First-principles data

amorphous SiO2 with 4.1 OH per nm², reaction Ru(PhEt)(Et-chd) → Ru(PhEt)* + Et-chd (Ru(PhEt)(Et-chd) = (1-ethyl-1,4-cyclohexadiene)(ethylbenzene)ruthenium) at a full inhibitor layer of acetic acid (bound by AcOH + OH* → C2H3O2* + H2O; 3.4 per nm²), less one molecule per cell,, 1.45 nm² cell, gas at 10 Pa / transition-state theory on r²SCAN+rVV10 (remark: not checked against measurements; from a constrained structure, not a true saddle; one patch of a glass that a learned potential made; the constraint may raise the top; the slab has a lower form; the true top may be higher; with estimated vibrations) / log10 of the reaction probability per collision (250 °C) -23.1
underdense amorphous InGaZnO₄ of density 5.24 g/cm³, Ga atom (bonded to 4 O; 3.07 Å from the defect) at an O vacancy (charge +2; the missing O was bonded to 2 Ga and 1 Zn; nearest metals Zn at 2.8 Å, Ga at 3.0 Å, Ga at 3.1 Å, Ga at 3.1 Å and Zn at 3.1 Å) / LAK on r²SCAN geometries (remark: such values missed their lab check; a learned potential made the glass; includes a lasting rearrangement of the glass) / quadrupole coupling C_Q of ⁷¹Ga 22.4 MHz